| Formula | Case | Method | Remark | Result |
|---|---|---|---|---|
| Ga$_2$O$_3$ (amorphous) | Ga atom (with a share of the trapped electrons; neighbours O at 1.91, 1.95 and 1.97 Å; nearest metal Ga at 2.50 Å; 1.67 Å from the defect) at an O vacancy holding one H (charge -1; as H on metal; the missing O was bonded to 3 Ga; nearest metals Ga at 1.7 Å, Ga at 1.9 Å, Ga at 2.1 Å, Ga at 3.1 Å and Ga at 3.3 Å) | LAK on r2SCAN geometries | such values missed their lab check; a learned potential made the glass; metals trap two of the electrons; includes a lasting rearrangement of the glass | quadrupole coupling C_Q of ⁷¹Ga -28.3 MHz; field-gradient asymmetry η 0.54 |
| amorphous In-Ga mixed oxide with a molar In-to-Ga ratio of 1:2 | Ga atom (bonded to 4 O; 3.02 Å from the defect) at interstitial H (charge +1; as a hydroxyl; nearest metals Ga at 2.3 Å, Ga at 2.4 Å, In at 2.8 Å, Ga at 3.0 Å and Ga at 3.0 Å) | LAK on r2SCAN geometries | such values missed their lab check; a learned potential made the glass | quadrupole coupling C_Q of ⁷¹Ga -10.7 MHz |